| formula | symmetry | system | functional | smallest titanium–aluminum separation at maximum stress between atoms that were neighbours at zero strain [Å] | max. Ti-Al interatomic distance at max. stress (zero-strain neighbor list) [Å] | smallest aluminum–aluminum separation at maximum stress between atoms that were neighbours at zero strain [Å] | length of the longest original Al–Al bond at the stress maximum [Å] |
|---|---|---|---|---|---|---|---|
| titanium trialuminide (TiAl3) | I4/mmm, no. 139 | D022 structure, in shear on (001) along [010], other stresses relaxed | r²SCAN | 2.66 | 3.34 | 2.66 | 3.28 |